- Cs2KLa3Te6 in #12: r2SCAN average ε_∞ 5.447, orientationally averaged refractive index in the long-wavelength limit 2.334
- ScNi4Ga in F-43m: r2SCAN average volume per atom 12.5 Å³/atom